Computed values

| Crystal | Symmetry | Method | Bulk modulus B [GPa] |
|---|---|---|---|
| SrLaO2(O2) | Cm, monoclinic | r²SCAN+rVV10 | 72 |
| RbScCl3 | P6_3/mmc, hexagonal | r²SCAN+rVV10 | 24 |
| Mn2Co | I4/mmm, tetragonal | r2SCAN | 122 |
| Mg4Te3S | Pmn21 | r²SCAN+rVV10 | 43 |
| BaZn(CO3)F2 | P63/m | r2SCAN | 70 |
| TaO2 | P2_1/c, monoclinic | r2SCAN | 254 |
| HfZrP | Pnnm, orthorhombic | r2SCAN | 148 |
| Na6ZnZr3Si2O8(PO4)4 | P1 | r²SCAN+rVV10 | 79 |
| CdGeSbAs | Cc, monoclinic | r²SCAN+rVV10 | 56 |
| Ti4Zn3Al | Pmmm | r2SCAN | 115 |
| Ta3Nb13 | Amm2, orthorhombic | r2SCAN | 181 |
| InGa3O6 | P-1, triclinic | r²SCAN+rVV10 | 168 |
| Ca2Co12Si7 | P-6 | r2SCAN | 162 |
| Cd2SnGeN4 | Pmn21 | r2SCAN | 145 |
| CaLaGa | P63/mmc | r²SCAN+rVV10 | 44 |
| ZrTi3C2 | P-3m1, trigonal | r2SCAN | 133 |
| Hf2Mn | Fd-3m | r2SCAN | 99 |
| SrTiSi2O7 | Cmcm, orthorhombic | r2SCAN | 105 |
| W2AlSi3 | P4mm, tetragonal | r²SCAN+rVV10 | 220 |
| Nd4Cu2O7 | C2/m, monoclinic | r2SCAN | 126 |
| Ta2Ga3Al3 | P-4m2 | r2SCAN | 145 |
| AgIn2 | Fm-3m, cubic | r2SCAN | 55 |
| La7ScTi8Sb8O48 | P312 | r2SCAN | 109 |
| Ta5Mo3 | P4/mmm, tetragonal | r2SCAN | 227 |
| Zr2Ni3Si4 | Cmce, orthorhombic | r2SCAN | 184 |
| HoGa2 | P6/mmm | r2SCAN | 85 |
| Ag2CuFeO4 | C2/m, monoclinic | r²SCAN+U | 116 |
| CuSbTe | C2/m | r²SCAN+rVV10 | 26 |
| Sr3PbNiO6 | R-3c, rhombohedral | r2SCAN | 111 |
| V2TcOs | Fm-3m | r2SCAN | 284 |
| Zr5CuBi3 | P6_3/mcm, hexagonal | PBEsol | 116 |
| Sr7Cu8ZnO16 | Cm, monoclinic | r²SCAN+U | 111 |